Calculated properties

GaUBr6 (C2/m) / r2SCAN+rVV10 / electron mass (along c): 1.9 m_e
Rb3Na2HgF9 (P-3m1) / r2SCAN / electrons per atom (filled shells, Rb 4p): 6.0 / band centre from the Fermi level (filled shells, Rb 4p): -7.72 eV / electrons per atom (filled shells, Hg 5d): 9.3 / band centre from the Fermi level (filled shells, Hg 5d): -6.30 eV / electrons per atom (filled shells, F 2p): 5.7 / band centre from the Fermi level (filled shells, F 2p): -1.99 eV
Rb2NaCaCl5 (Cmcm) / HSE06 / calculated band gap: 6.15 eV
CsSb4Cl13 (I-4) / r2SCAN+rVV10 / calculated band gap: 4.05 eV
CsAcGeO4 (P21/m) / r2SCAN / field gradient Vzz (Cs): 5.00 ×10²¹ V/m² / field gradient's asymmetry (Cs): 0.50 / quadrupole coupling size (Cs): 0.415 MHz / highest NQR line (Cs): 0.087 MHz / field gradient Vzz (Ac): 22.7 ×10²¹ V/m² / field gradient's asymmetry (Ac): 0.98
Al3Zn4Sc2 (Cmce, no. 64) / r2SCAN / volume: 16.8 Å³ per atom
Hf3Ti3CoTe2 (P-62m) / r2SCAN / states at the Fermi level per eV per atom of its element (Hf 5d): 0.59 / states at the Fermi level per eV per atom of its element (Ti 3d): 0.86 / states at the Fermi level per eV per atom of its element (Co 3d): 0.55 / states at the Fermi level per eV per atom of its element (Te 5s): 0.009 / states at the Fermi level per eV per atom of its element (Te 5p): 0.030
Pd6MoMg (P4/mmm, no. 123) / r2SCAN / states at the Fermi level: 0.34 per eV per atom
HgCuTl2Cl6 (C2/m, no. 12) / r2SCAN+rVV10 shifted to the HSE06 gap / calculated onset above band gap: 0.02 eV / onset of direct absorption at 10 per μm: 2.47 eV / direct absorption at 589 nm: 0.00 per μm / efficiency of an ideal solar cell 0.5 μm thick by direct absorption: 12.6 %
Fr2TeCl4 (I4/mmm, no. 139) / r2SCAN + spin-orbit coupling / valence spin splitting: 0.00 meV / valence spin splitting coefficient α: 0.00 eV Å / conduction spin splitting: 0.00 meV / conduction spin splitting coefficient α: 0.00 eV Å
ε-FeSi (P213, no. 198) / r2SCAN / states at the Fermi level: 0.33 per eV per atom
Zn3ZrHf2 (P4/mmm, no. 123) / r2SCAN / resistivity times mean free path along worst axis: 48.2 ×10⁻¹⁶ Ω m²
In2ScS4 (Imma, no. 74) / r2SCAN / unscreened plasma energy of free electrons: 2.92 eV / lowest plasmon: 16.68 eV / sunlight absorbed by an opaque piece: 72 % / daylight through a 10 nm film: 86 % / width of hyperbolic range: 0.00 eV / mean interband ε2 from 800 to 2500 nm: 3.9
Ag3Br2Cl4 (C2/m, no. 12) / r2SCAN+rVV10 / electron effective mass: 2.00 electron masses
InNi9Ge2 (P4/mmm, no. 123) / r2SCAN / field gradient Vzz (In): 1.75 ×10²¹ V/m² / field gradient's asymmetry (In): 0.00 / quadrupole coupling size (In): 32.7 MHz / highest NQR line (In): 5.45 MHz / field gradient Vzz (Ge): -0.64 ×10²¹ V/m² / field gradient's asymmetry (Ge): 0.00
Hg5Se4S (R3m, no. 160) / r2SCAN+rVV10 / nearest neighbours (Hg–S): 2.55 Å / nearest neighbours (Hg–Se): 2.65 Å
Sr8BaAs6 (R-3, no. 148) / r2SCAN+rVV10 / quadrupole coupling size (As): 15.5 MHz / highest NQR line (As): 7.84 MHz
Al5Ru6Nb (Immm, no. 71) / r2SCAN / elastic constant (C11): 387 GPa / elastic constant (C12): 158 GPa / elastic constant (C13): 137 GPa / elastic constant (C22): 377 GPa / elastic constant (C23): 158 GPa / elastic constant (C33): 390 GPa
Ag3Mg4 (R-3, no. 148) / r2SCAN / interband ε2 (3 eV): 4.5 / interband ε2 (5 eV): 1.7
ZrFe2P2 (P-3m1) / r2SCAN / plasma frequency: 2.60 eV / rms Fermi velocity: 2.47 ×10⁵ m/s / resistivity times mean free path: 19.1 ×10⁻¹⁶ Ω m² / lowest plasma frequency: 2.53 eV / highest plasma frequency: 2.72 eV / resistivity times mean free path along best axis: 17.7 ×10⁻¹⁶ Ω m²
Cu2GeSe2S (Imm2) / r2SCAN / elastic constant (C11): 104 GPa / elastic constant (C12): 39.5 GPa / elastic constant (C13): 65.5 GPa / elastic constant (C22): 126 GPa / elastic constant (C23): 54.0 GPa / elastic constant (C33): 93.8 GPa
Y3SmLi4S8 (R-3m, no. 166) / r2SCAN / electron effective mass: 0.53 electron masses
MgGa2HfO6 (R3) / r2SCAN + spin-orbit coupling / valence spin splitting: 42 meV / conduction spin splitting: 0.00 meV
CuPdRh2Sc4 (R-3m, no. 166) / r2SCAN / reflectance (450 nm): 31 % / reflectance (550 nm): 47 % / reflectance (633 nm): 52 % / reflectance (650 nm): 53 %